hafnon (hafnium orthosilicate), element: Hf by r²SCAN → average Hf 4f7/2 screening shift 2.15 eV